## TaNbC2 (Cm), -3% uniaxial strain along [100]
PBE results
density of states within about 0.4 eV of the Fermi level: 0.332 states/eV per atom
energy relative to the unstrained cell: 14.92 meV/atom
uniaxial stress, positive in tension: -14.09 GPa

## RuNiSi4 (P4/mmm)
PBEsol results
volume: 13.9 Å³/atom

## ordered Sc0.6Al0.4N (R-3m), +2.4% biaxial strain in the (0001) plane
PBE results
electron effective mass: 0.35 m_e

## TiVO4 (Pmn2_1)
PBEsol results
remark: doubtful: the gap is so narrow that the bands may be crossed or inverted
calculated band gap: 0.04 eV

## PbCdI4 (P3m1)
r²SCAN+rVV10 results
remark: without LO-TO splitting
highest zone-center phonon: 139 cm-1

## Cu2SnF6 (P-31m)
PBE results
remark: doubtful
density of states within about 0.2 eV of the Fermi level: 0.385 states/eV per atom
spin polarisation near the Fermi level: -67.45 %

## ordered Sn0.25Ge0.625Si0.125 (Ama2)
SevenNet-l3i5+D3(BJ) (machine-learned potential) results
volume: 24.9 Å³/atom

## Li2Ca2SbAs (Pmm2)
PET-MAD-S 1.6 (machine-learned potential) results
formation energy: -1.01 eV/atom

## V6BiSb (P-6m2), +3% biaxial strain in the (11-20) plane
PBE results
strain normal to the (11-20) plane: -1.940 %

## hexagonal zinc sulfide
MACE-MPA-0 (machine-learned potential) results
formation energy: -0.81 eV/atom
measured: ZnS (zinc blende, F-43m): formation enthalpy -203 kJ/mol (298 K)

## tantalum pentoxide (Pmm2)
vdW-DF-C09 results
hole mass (harmonic mean over directions): 1.751 m_e

## ordered AlAs0.875Sb0.125 (Pm), +1% biaxial strain in the (001) plane
LDA results
calculated smallest direct gap: 1.103 eV